DFT results

At the r²SCAN+rVV10 level, an unsupported 6-cation-layer (100) slab cleaved from ferroelectric o-HfO2 (Pca21) (In-doped in the outermost cation plane, 2 Hf replaced and 1 O removed per 1×2 cell of 51 Å², no adsorbates, polar axis c) (remark: not checked against measurements; the doped film is only metastable) shows an avg. effective CN of In of 4.2, a mean In bond distance of 2.066 Å, a mean In Bader charge of 1.88 e, a nearest-neighbor In–In distance of 3.61 Å, a minimum In–oxygen vacancy separation of 2.43 Å and a mean per-bond change in bond vector at large distances from the dopants of 0.01 Å.